At the r2SCAN+rVV10 level, the reaction N-Ta(NH2)(NMe2)3* + NH3 → N-Ta(NH2)2(NMe2)2* + HNMe2 (co-reactant's ligand exchange; following N-H* + Ta(NMe2)5 → N-Ta(NMe2)4* + HNMe2 and then N-Ta(NMe2)4* + NH3 → N-Ta(NH2)(NMe2)3* + HNMe2; the grafted Ta is bonded to one NH of the surface) on β-Si3N4(0001) terminated with 6.0 NH2 and 6.0 NH groups per nm² (lateral cell size 1.50 nm²) (remark: charges from the smooth valence density) shows a QTAIM charge on the reacting Ta atom at the transition state of 2.67 e and a QTAIM charge on the reacting H atom at the transition state of 0.50 e.